NbVAu2Al2 (space group C2/m); r2SCAN+D3(BJ)-ATM; magnetization M: 0.31 μB/atom
Ti3NbC4 (space group R-3m); PBEsol; elastic stiffness coefficient c33: 518.8 GPa; elastic stiffness coefficient c44: 212.5 GPa; Poisson's ratio (Hill): 0.207; polycrystalline longitudinal elastic wave velocity v_l: 9.755 km/s; aggregate shear-wave velocity V_S: 5.927 km/s; θ_D from the mean sound velocity: 899.2 K
Cu3Al5 (space group P2/m); PET-MAD-S 1.6 (machine-learned potential); formation energy per atom: -0.11 eV atom⁻¹
Nb3AuN (space group Pm-3m); PBEsol; atomic volume: 14.9 Å^3/atom
SmYO2Br2 (space group Imma); M05-2X; calculated band gap E_g: 8.20 eV
LiRuCl6 (space group R-3); HSE06 (remark: not the ground state); atomic volume: 23.7 Å^3/atom
CuPt-ordered InAlP2 (space group R3m), at 3 GPa; GFN1-xTB (tight binding); atomic volume: 22.9 Å^3/atom
Ta4Nb3V (space group P4/mmm); PBEsol; elastic stiffness coefficient c33: 283.8 GPa; elastic stiffness coefficient c44: 50.47 GPa; Poisson's ratio (Hill): 0.375; polycrystalline longitudinal elastic wave velocity v_l: 4.569 km/s; aggregate shear-wave velocity V_S: 2.041 km/s; θ_D from the mean sound velocity: 266.4 K
TiSiO4 (titanium orthosilicate) (space group P2/c); LAK (remark: doubtful: it includes the strain energy of another functional's geometry); formation energy per atom: -3.06 eV atom⁻¹
V2Mn (space group I4/mmm), biaxial ε_∥ = -1%, (110) plane; PBEsol+DMFT; largest long-lived d-shell local moment in the paramagnetic state: 0.078 Bohr magnetons; maximum instantaneous local moment of a d shell: 1.870 Bohr magnetons; quasiparticle mass enhancement: 1.225
SnAlSe (space group P4/nmm); optPBE-vdW; formation energy per atom: -0.06 eV atom⁻¹
TaIrCo (space group P6_3/mmc); r²SCAN; elastic stiffness coefficient c33: 560.5 GPa; elastic stiffness coefficient c44: 112.2 GPa; Poisson's ratio (Hill): 0.302; polycrystalline longitudinal elastic wave velocity v_l: 5.275 km/s; aggregate shear-wave velocity V_S: 2.810 km/s; θ_D from the mean sound velocity: 389.8 K
K2PtS2 (space group Immm), biaxial ε_∥ = +2%, (010) plane; mBJ; calculated smallest valence-to-conduction band gap at the same k-point: 2.323 eV
NaBa4AuC2O10 (space group I-42m), pressurized to 12 GPa; r²SCAN; atomic volume: 13.4 Å^3/atom
SrCa2Ga (space group P4mm); PBEsol; elastic stiffness coefficient c13: 17.78 GPa; elastic stiffness coefficient c33: 28.48 GPa; elastic stiffness coefficient c44: 18.32 GPa; intraband plasma frequency ω_p (isotropic average): 3.317 eV; in-plane Drude plasma frequency: 3.330 eV; ω_p ∥ c: 3.290 eV
CdPb3SeTe3 (space group R3m); r2SCAN+rVV10; atomic volume: 31.1 Å^3/atom